Calculated properties

the gas-phase dissociative ionization e⁻ + BClBr → BBr⁺ + Cl + 2 e⁻; ωB97M-V//ωB97X-D3(BJ) (remark: not checked against measurements); thermochemical onset at 0 K: 13.18 eV
gas-phase ion-pair formation e⁻ + Hf(CH2tBu)Cl3 → HfCl3⁻ + CH2tBu⁺ (rearranged) + e⁻; B2GP-PLYP-D3(BJ)//ωB97X-D3(BJ) (remark: not checked against measurements); thermochemical onset at 0 K: 8.44 eV